DFT results

Crystal  Space group  Case  Method  Remark  Result
VMnCsCl6  P312, no. 149  -  MACE-MPA-0 (machine-learned potential)  -  volume 32.5 Å³ per atom
Ga4InAs2Sb3  I-4m2, no. 119  (100)-oriented surface, film thickness 8.5 Å  HSE06  -  calculated band gap 0.92 eV
SnAu3La3Mg2  Amm2, no. 38  (010)-oriented surface, film thickness 19.6 Å  HSE06  doubtful: it includes the strain energy of another functional's geometry  surface energy 1.12 J/m²
Al4Ni2PtRu  P4mm, no. 99  (110)-oriented surface, film thickness 8.5 Å  HSE06  doubtful: it includes the strain energy of another functional's geometry  surface energy 1.73 J/m²
ZnHgSeTe  P-4m2, no. 115  -  r²SCAN  -  calculated widest gap near the Fermi level 0.279 eV; calculated gap between filled and empty levels 0.279 eV
naquite (iron monosilicide)  -  Na_Fe defect, substitution level 1/16  r²SCAN  doubtful: the cells may be in different spin or electronic states, so their differences needn't come from the stated change  change in volume per atom 4.703 %
Zr3CN  Imm2, no. 44  -  BEEF-vdW  -  density of states within about 0.4 eV of the Fermi level 0.445 states/eV per atom; energy of mixing from Zr3N2 and Zr3C2 in the Immm structure -23.61 meV/atom
In4Y3Sr  P4/mmm, no. 123  neutral Sr_Y defect (site 3 of 3), 32 atoms per supercell  HSE06  -  density of states within about 0.4 eV of the Fermi level 0.472 states/eV per atom
CuAgCo  P2/m, no. 10  -  PBEsol  -  volume 12.9 Å³ per atom
PtRh4Ti5  P4/mmm, no. 123  -  r2SCAN+SOC  -  density of states within about 0.2 eV of the Fermi level 1.080 states/eV per atom
OsSr2H6  Fm-3m, no. 225  -  HSE06  -  calculated widest gap near the Fermi level 3.676 eV; calculated gap between filled and empty levels 3.676 eV
NiB2VO6  R-3, no. 148  -  r²SCAN  not the ground state  largest spin moment on one atom 1.653 μB
Ni2HfSi2  I4/mmm, no. 139  In_Si defect, substitution level 1/10  r²SCAN  -  substitution energy 2.53 eV
AlIn2  C2/c, no. 15  (001)-oriented surface, film thickness 8.9 Å  r2SCAN+D3(BJ)-ATM+SOC  -  calculated band gap 0.00 eV
Tl2CaI4  C2/m, no. 12  -  PBEsol  -  hole mass (harmonic mean over directions) 0.491 m_e
SnGa2CdO6  C2/c, no. 15  (001)-oriented surface, film thickness 11.1 Å  LDA  -  ionization potential 6.46 eV
Li3Cs2Br5  C2/m, no. 12  (010)-oriented surface, film thickness 4.3 Å  PBEsol  -  surface energy 0.14 J/m²
La2Zn4Al3Si  P-4m2  neutral Al vacancy (5-fold site), 40-atom cell, from the pure elements  SG4  doubtful: it includes the strain energy of another functional's geometry  defect formation energy 1.43 eV
Ti2GaN  R3m  (11-20) surface, 7.4 Å film  r²SCAN  -  density of states within about 0.2 eV of the Fermi level 0.704 states/eV per atom
Ni2TiHfSi2  Amm2, no. 38  -  HSE06  -  calculated band gap 0.00 eV
Ni3Co3Fe  R3m, no. 160  -  MEAM (force field)  -  lowest optical phonon at the zone centre (negative if imaginary) 64.33 cm⁻¹
Cu3NiCo  Imm2, no. 44  -  PBEsol  -  calculated band gap 0.00 eV
Ir4Si5  P21/m  Cd substituting for Ir (next to 3 Ir and 7 Si), 1 in 16  r²SCAN  -  lattice constant a 5.901 Å; lattice constant b 3.684 Å; lattice constant c 12.36 Å; mean distance from the doped site to its 10 nearest neighbours 2.729 Å; change in volume per atom 1.513 %
MgFe2MnN  P4/mmm, no. 123  -  r²SCAN  -  net moment 1.64 μB per atom
Ag2CaSiSe4  I222, no. 23  (100)-oriented surface, film thickness 10.6 Å  MS-PBEl  -  electron affinity 4.30 eV
AlCuRhHf  F-43m, no. 216  Zr_Hf defect, substitution level 1/8  r²SCAN  -  lattice constant a 6.232 Å; mean distance from the doped site to its 8 nearest neighbours 2.722 Å; change in volume per atom 0.273 %
Pd3AsSe  C2/m, no. 12  -  HSE06  -  density of states within about 0.2 eV of the Fermi level 0.433 states/eV per atom
CaTi2O4-type magnesium aluminate  -  Au_Al defect, substitution level 1/12  DD-RSH-CAM  -  calculated gap between filled and empty levels 3.935 eV
Al5AuRu4  P4/mmm, no. 123  -  MS-B86bl  doubtful: it includes the strain energy of another functional's geometry  energy of formation -0.70 eV per atom
ZnSnO3  Pnc2  (010) surface, 3.9 Å film  r²SCAN  -  surface energy 1.39 J/m²
AlInSc4N6  P3m1, no. 156  P_N defect (site 1 of 6), substitution level 1/24  MACE-MPA-0+D3(BJ) (machine-learned potential)  -  substitution energy 3.50 eV
hcp Ru  P63/mmc  neutral Ru vacancy, 36-atom cell, from the pure elements  r²SCAN  -  defect formation energy 2.84 eV